formula & symmetry & system & method & remark & result \\
\hline
As1 Ga2 In3 Sb4 & Cm & (010) face, 6.7 Å film & HSE06 & - & electron affinity χ 4.33 eV \\
Ag5Cu & P4/mmm & (110) surface, 6.0 Å film & PBEsol & doubtful & electronic DOS in a window of about ±0.2 eV centered on the Fermi energy 0.355 states/eV per atom \\
Ca1 Mg2 Zn9 & C2/m & point defect v_Zn⁰ (site 2 of 3), 36-atom cell, from the pure elements & LDA & doubtful: it includes the strain energy of another functional's geometry & energy of formation 0.65 eV \\
CoNi2CuAl4 & P4mm & neutral Al-on-Co antisite, 32-atom cell & PBEsol & - & electronic DOS in a window of about ±0.4 eV centered on the Fermi energy 0.363 states/eV per atom; spin polarisation of the electronic states near the Fermi level -1.46 %; M_tot per cell 0.607 μ_B; highest spin moment of any atom 0.336 μ_B \\
Al1 Co5 Mo1 Pt1 & Amm2 & point defect Co_Mo⁰, 32-atom cell, from the pure elements & PET-OMat-S (machine-learned potential) & - & energy of formation 0.35 eV \\
Cu1 Ge1 Zr1 & I4/mmm & point defect In_Ge, 1 in 10 & r²SCAN+SOC & - & electronic DOS in a window of about ±0.4 eV centered on the Fermi energy 0.361 states/eV per atom \\
Ba1 Ga1 Ge1 H1 & P3m1 & (11-20) face, 10.8 Å film & HSE06 & - & calculated bandgap energy 0.94 eV \\
Cu4 La1 P3 & P4/mmm & point defect P_Cu⁰, 32-atom cell & r²SCAN & - & average outward displacement of the defect's nearest neighbors -0.087 angstrom; maximum atomic displacement in the host lattice 0.252 angstrom \\
In1 La1 Zn1 & P31m & point defect Ga_Zn (next to 3 In and 6 La), 1 in 9 & r²SCAN+D3(BJ)-ATM & - & substitution energy -0.56 eV \\
Hf3 La1 O14 Y3 Zr1 & R-3m & - & LAK & doubtful: it includes the strain energy of another functional's geometry & energy of mixing ΔE_mix (reference states: LaY3Hf4O14 and LaY3Zr4O14, both in space group R-3m) 0.759 meV/atom \\
Pb7STe6 & C2/m & neutral Pb vacancy (site 3 of 4), 42-atom cell, from the pure elements & r²SCAN+SOC & doubtful: it includes the strain energy of another functional's geometry & energy of formation 1.79 eV \\
Ba2 Ca3 Sr2 & P-1 & (001) face, 17.4 Å film & r²SCAN & - & electronic DOS in a window of about ±0.2 eV centered on the Fermi energy 1.409 states/eV per atom \\
As1 Rh1 Sc1 & Pnma & - & SG4 & - & electronic DOS in a window of about ±0.4 eV centered on the Fermi energy 0.612 states/eV per atom \\
Br1 Rh1 Te1 & P21/m & 2D sheet, 4 layers & r²SCAN+rVV10 & - & calculated smallest valence-to-conduction band gap at the same k-point 0.876 eV \\
K1 Na2 Sb1 & - & film with its surfaces parallel to the (110) planes, about 8 Å thick, with Li for the outermost Na & HISS+SOC & - & ionization potential 3.62 eV \\
Co7Cu3 & P3m1 & Li substituting for Cu (site 1 of 3), 8.33% Li & r²SCAN & - & electronic DOS in a window of about ±0.4 eV centered on the Fermi energy 0.670 states/eV per atom; spin polarisation of the electronic states near the Fermi level -59.63 %; M_tot per cell 48.48 μ_B; highest spin moment of any atom 1.866 μ_B \\
Ba4AsBr5 & Immm & - & r²SCAN & - & volume 40.7 Å³/atom \\
Al1 Ge1 Ni1 & F-43m & point defect Pd_Ni, 1 in 8 & vdW-DF-cx & - & electronic DOS in a window of about ±0.4 eV centered on the Fermi energy 0.324 states/eV per atom \\
Al1 Fe2 Ge1 & Pm-3m & point defect Al_Fe⁰, 32-atom cell & PBEsol & - & electronic DOS in a window of about ±0.4 eV centered on the Fermi energy 0.808 states/eV per atom \\
Hf1 N2 Zr3 & Amm2 & (010) face, 3.8 Å film & LDA & - & workfunction 3.15 eV \\
As1 Bi1 K6 & P-6m2 & - & HSE06 & - & calculated bandgap energy 0.53 eV \\
Pb7S5Se2 & P-1 & (110) surface, 8.2 Å film & PBEsol & - & electron affinity χ 3.72 eV \\
VMoNi12Ga2 & I4/mmm & - & r²SCAN & - & calculated bandgap energy 0.00 eV \\
wurtzite-derived CdGeN2 & - & (010) face, 6.9 Å film & r²SCAN & - & ionization potential 5.85 eV \\
Ca1 Ge3 Zn4 & P4/mmm & point defect As_Ge (8-fold site), 1 in 12 & PBEsol & - & electronic DOS in a window of about ±0.4 eV centered on the Fermi energy 0.210 states/eV per atom \\
Al1 B1 N1 P1 & P3m1 & point defect Si_B, 1 in 9 & DSH & doubtful & M_tot per cell 0.250 μ_B; highest spin moment of any atom 0.007 μ_B \\
B2 Mn2 Y1 & I4/mmm & point defect v_Mn⁰, 25-atom cell, from the pure elements & r²SCAN & - & energy of formation 2.78 eV \\
Cu1 Mg2 Y2 & Ibam & - & HSE12 & - & electronic DOS in a window of about ±0.2 eV centered on the Fermi energy 0.512 states/eV per atom \\
Be1 Cd1 S4 Zn2 & Cm & point defect v_S⁰ (site 6 of 8), 32-atom cell & r²SCAN+D3(BJ)-ATM & - & calculated widest gap in the density of states around E_F 1.843 eV; calculated energy separation between the highest filled and lowest empty states 1.843 eV \\
Al2 Ni1 Pd3 Zr2 & P3m1 & (11-20) face, 10.5 Å film & r²SCAN+rVV10 & - & workfunction 4.40 eV \\
CaAgAsO4 & Cmcm & Mo substituting for As, 1 in 4 & optPBE-vdW & doubtful & M_tot per cell 0.468 μ_B; highest spin moment of any atom 0.334 μ_B \\
Au3 Sb2 & Ibam & point defect Ga_Sb, 1 in 12 & PBEsol & - & electronic DOS in a window of about ±0.4 eV centered on the Fermi energy 0.393 states/eV per atom \\